DFT-r2SCAN predicts that Zn3SrK2F12 (R-3m) has a shortest Zn–F distance of 1.87 Å, a shortest Sr–F distance of 2.56 Å and a shortest K–F distance of 2.58 Å.